Calculated properties

Task: estimate the DFT-PBE result for AlCa₂LiSn₂ (space group Pmc2₁, no. 26).
Answer: ρ 3.88 g cm⁻³, E_compound − E_competing phases -36 meV atom⁻¹, atomization energy per atom 3.08 eV per atom and density of states at the Fermi level 0.16 per eV per atom

Task: estimate the DFT (r2SCAN) result for AcAg₃O₁₂P₃ (space group Fm3̄c, no. 226).
Answer: ρ 4.98 g cm⁻³, E_compound − E_competing phases 61 meV atom⁻¹ and atomization energy per atom 4.91 eV per atom

Task: estimate the r2SCAN+rVV10 result for CuFrNpTe₃ (space group P2₁/m, no. 11).
Answer: ρ 6.76 g cm⁻³, E_compound − E_competing phases 47 meV atom⁻¹ and density of states at the Fermi level 0.35 per eV per atom

Q: What does r2SCAN+rVV10 give for CsHg₂Sb₃Zn₂ (space group P6₃/mmc, no. 194)?
A: The ρ is 6.91 g cm⁻³, the atomization energy per atom is 1.88 eV per atom and the density of states at the Fermi level is 0.166 per eV per atom.

Q: What does DFT (r2SCAN) give for GdNiSi (space group P-6m2)?
A: The ρ is 7.27 g cm⁻³, the E_compound − E_competing phases is 25 meV atom⁻¹, the atomization energy per atom is 5.20 eV per atom and the density of states at the Fermi level is 0.81 per eV per atom.

Experimentally, BaF6Mn (R-3m) has a density of 4.58 g/cm³ (BaGeF6 type, X-ray density).
Task: estimate the DFT-PBE result for BaF₆Mn (space group R3̄m, no. 166).
Answer: ρ 4.40 g cm⁻³, E_compound − E_competing phases -162 meV atom⁻¹ and atomization energy per atom 4.63 eV per atom

Task: estimate the r2SCAN+U result for CrNiO₃ (space group R3̄, no. 148).
Answer: ρ 5.53 g cm⁻³ and density of states at the Fermi level 0.40 per eV per atom

Task: estimate the r2SCAN+rVV10 result for Cs2CuInCl6 (space group I4/mmm).
Answer: ρ 4.14 g cm⁻³, E_compound − E_competing phases 16 meV atom⁻¹ and atomization energy per atom 3.34 eV per atom

Task: estimate the r2SCAN+D4 result for (S4)(BBr4)2 (space group P-1).
Answer: ρ 3.33 g cm⁻³ and E_compound − E_competing phases 38 meV atom⁻¹

Task: estimate the DFT (r2SCAN) result for Al₃Hf₃Ir₂Pd (space group P6̄2m, no. 189).
Answer: ρ 11.99 g cm⁻³, atomization energy per atom 6.30 eV per atom and density of states at the Fermi level 0.488 per eV per atom

Q: What does r2SCAN+rVV10 give for BaS₃Zr (space group Cmc2₁, no. 36)?
A: The ρ is 4.26 g cm⁻³ and the atomization energy per atom is 5.57 eV per atom.

Task: estimate the DFT-PBE result for LiNa₅O₂Te (space group P4/mmm, no. 123).
Answer: ρ 2.32 g cm⁻³, E_compound − E_competing phases 142 meV atom⁻¹ and atomization energy per atom 2.82 eV per atom

Q: What does r2SCAN+rVV10 give for Na2Cu4OSe2 (space group I4/mmm)?
A: The ρ is 5.42 g cm⁻³, the atomization energy per atom is 3.56 eV per atom and the density of states at the Fermi level is 0.16 per eV per atom.

Task: estimate the DFT-PBE result for CaMgSn (space group Pnma, no. 62).
Answer: ρ 3.71 g cm⁻³, E_compound − E_competing phases -103 meV atom⁻¹, atomization energy per atom 2.75 eV per atom and density of states at the Fermi level 0.118 per eV per atom

Q: What does DFT (r2SCAN) give for InNa₅O₄ (space group Cc, no. 9)?
A: The ρ is 3.26 g cm⁻³ and the atomization energy per atom is 3.44 eV per atom.

Experiment gives P2S6Sn2 (monoclinic, first modification) a density of 3.55 g/cm³ (X-ray density).
Task: estimate the r2SCAN+rVV10 result for P₂S₆Sn₂ (space group P1, no. 1).
Answer: ρ 3.34 g cm⁻³ and atomization energy per atom 3.66 eV per atom

Task: estimate the r2SCAN+U result for ILi₂NiO₆ (space group P1, no. 1).
Answer: ρ 4.76 g cm⁻³ and E_compound − E_competing phases 15 meV atom⁻¹

Q: What does DFT (r2SCAN) give for CrO₆Sc₂W (space group R32, no. 155)?
A: The ρ is 6.28 g cm⁻³, the E_compound − E_competing phases is 197 meV atom⁻¹ and the atomization energy per atom is 6.48 eV per atom.

Q: What does DFT (r2SCAN) give for BaMnO₈S₂ (space group P321, no. 150)?
A: The ρ is 3.70 g cm⁻³, the E_compound − E_competing phases is 17 meV atom⁻¹ and the atomization energy per atom is 4.90 eV per atom.

Task: estimate the r2SCAN+rVV10 result for HfO₃Pb (space group P4mm, no. 99).
Answer: ρ 10.18 g cm⁻³, E_compound − E_competing phases 24 meV atom⁻¹ and atomization energy per atom 6.47 eV per atom

Task: estimate the r2SCAN+U result for F₆FeTl₃ (space group Fm3̄m, no. 225).
Answer: ρ 7.01 g cm⁻³

Q: What does DFT (r2SCAN) give for zircon-type AsEuO₄?
A: The ρ is 5.85 g cm⁻³, the E_compound − E_competing phases is 9 meV atom⁻¹ and the atomization energy per atom is 5.03 eV per atom.

As measured, CoO2Rb (orthorhombic, Pbca) has a density of 4.46 g/cm³ (powder, directly measured, not X-ray density).
Task: estimate the r2SCAN+U result for CoO₂Rb (space group Pna2₁, no. 33).
Answer: ρ 4.44 g cm⁻³ and E_compound − E_competing phases 7 meV atom⁻¹

Task: estimate the DFT (r2SCAN) result for Au₃CuNa₂ (space group R3̄m, no. 166).
Answer: ρ 10.39 g cm⁻³, E_compound − E_competing phases -11 meV atom⁻¹, atomization energy per atom 3.04 eV per atom and density of states at the Fermi level 0.24 per eV per atom